When the NiAs-type nickel(II) telluride(11-20) surface (space group P6_3/mmc) (7.9 Å film) is calculated with r2SCAN, the work function is 4.68 eV.
We ran HSE06 on N incorporated on the O sublattice (next to 3 Mg and 1 Zn) in ordered Mg0.4Zn0.6O (space group Imm2) (20% N) (remark: doubtful: the run may have ended in a false, metastable or unconverged electronic or spin state) and found that its computed widest gap near the Fermi level is 1.963 eV, its computed gap between filled and empty levels is 0.000 eV, its net spin moment of the cell is 0.500 μB and its largest spin moment on one atom is 0.286 μB. Experimentally, Mg0.4Zn0.6O (alloy, wurtzite, P63mc) has an optical gap of 4.35 eV (film, 298 K, direct-gap plot, excitonic edge, barrier layer, optical transmittance).
When In incorporated on the Pb sublattice in β-lead(II) oxide (1 in 16) is calculated with HSE06, the computed gap between filled and empty levels is 1.401 eV, the net spin moment of the cell is 1 μB and the largest spin moment on one atom is 0.091 μB.
We ran PBEsol on Mg substituting for Ag in Na3AgIn2 (space group Fd-3m) (1 in 4) and found that its density of states within about 0.4 eV of the Fermi level is 0.348 states/eV per atom.
We ran rev-vdW-DF2 on NbW3S3Se4Te (space group Cm) and found that its volume is 20.5 Å³ per atom.
We ran r2SCAN on the (10-11) surface of AlB2-type NbB2 (space group P6/mmm) (4.2 Å film) and found that its work function is 4.56 eV. As measured, NbB2 (P6/mmm) has a work function of 3.65 eV (thermionic emission).
We ran PBE+D3(BJ) on an ultrathin sheet of MoSSe (space group Cm) (1 layer) and found that its energy of formation is -0.75 eV per atom.
When Se incorporated on the Cl sublattice (site 2 of 3) in ordered K0.8Na0.2Cl (space group R-3m) (1 in 15) is calculated with PBE, the lattice constant a is 4.410 Å, the lattice constant c is 55.03 Å, the mean distance from the doped site to its 6 nearest neighbours is 3.295 Å and the change in volume per atom is 1.495 %.
We ran r2SCAN on O incorporated on the N sublattice (next to 1 Al, 1 Ga and 2 In) in InGa2Al3N6 (space group Cm) (1 in 18) and found that its lattice constant a is 11.81 Å, its lattice constant b is 3.183 Å, its lattice constant c is 7.636 Å, its mean distance from the doped site to its 4 nearest neighbours is 2.053 Å and its change in volume per atom is 0.377 %.
When a neutral Se vacancy in NaCuSe (space group Cmme) (under +0.8% of biaxial strain in the (110) plane, 24-atom cell) is calculated with PBE, the computed widest gap near the Fermi level is 0.643 eV and the computed gap between filled and empty levels is 0.643 eV.
We ran PBEsol on the MoSi2-type Hf2Cu(1 0 0) surface (4.7 Å film) and found that its computed band gap is 0.00 eV.
We ran MACE-MPA-0 (machine-learned potential) on the (110) surface of CoCuAl2 (space group P4/mmm) (8.2 Å film) and found that its surface energy is 1.48 J/m².
When Nb2RhGa (space group Pmmm) is calculated with PW91, the density of states within about 0.2 eV of the Fermi level is 0.606 states/eV per atom.
When Si incorporated on the In sublattice (site 4 of 8) in ordered InTe0.375Se0.375S0.25 (space group P3m1) (4.17% Si) is calculated with PBE+D3(BJ), the lattice constant a is 4.094 Å, the lattice constant c is 33.40 Å, the mean distance from the doped site to its 4 nearest neighbours is 2.421 Å and the change in volume per atom is -0.577 %.
When Cd incorporated on the Ga sublattice in ordered LiGa0.5Al0.5O2 (space group C2/m) (1 in 4) is calculated with B3LYP, the computed widest gap near the Fermi level is 5.056 eV, the computed gap between filled and empty levels is 0.000 eV, the net spin moment of the cell is 1 μB and the largest spin moment on one atom is 0.159 μB.
We ran LDA on PdPt2Co3O6 (space group C2/m) and found that its density of states within about 0.4 eV of the Fermi level is 0.340 states/eV per atom.